Calculated properties

Compound	System	Theory	Remark	Result
Si(100)-(2×1):F with one F on each dimer atom	etch step (*Si)GeF3 + F(g) → *Si• + GeF4(g) (F• breaking the last Ge-Si back bond, from the Ge side; once the site has reacted with 2 F2; Ge in place of the reacting Si atom), lateral cell area of 1.18 nm²	r2SCAN+rVV10	-	ZPVE correction to ΔE$_{rxn}$ (separated products relative to separated reactants) 0.04 eV
Cl/Si$_{0.5}$Ge$_{0.5}$(100)-(2×1) at a coverage of one Cl on each dimer atom	etch step (*Si)2SiCl2 → the surface without it + SiCl2(g) (SiCl2 leaving; once the site has reacted with 1 Cl2), reactant geometry at Si: r(Si–Cl) = 2.04, 2.06 Å and r(Si–Si) = 2.33, 2.33 Å, scissile bond 2.33 Å, A$_{cell}$ = 1.22 nm²	r2SCAN+rVV10	includes the strain of a crowded layer; one random arrangement of the alloy	zero-point correction to the reaction energy (to the separated products) -0.10 eV